dibarium silicide (Pnma), (001) facet, 10.0 Å film | WC | ionization potential 2.04 eV
platinum(IV) sulfide (Pbca), sheet, 4 layers | TPSS | ionization potential 5.21 eV
InNOZn (Pmc21), (010) facet, 11.6 Å film | optB88-vdW | ionization potential 5.64 eV
AsCuGeS (R3m), (11-20) facet, 7.6 Å film | r2SCAN+SOC | ionization potential 5.15 eV
rubidium nickel sulfide (Rb2NiS2), (010) film, about 11 Å thick (on the ordered crystal's own axes) | r2SCAN | ionization potential 3.52 eV
ordered Mg0.25Zn0.75O (I4/mmm), (100) facet, 10.6 Å film | mBEEF | ionization potential 5.09 eV
hafnium zirconium tin sulfide (Hf2ZrSnS8) (C2/m), sheet, 3 layers | HSE06+D3(BJ) | ionization potential 7.17 eV
AsGaIn2Sb2 (I-4m2), (100) facet, 8.8 Å film | PBEsol | ionization potential 4.57 eV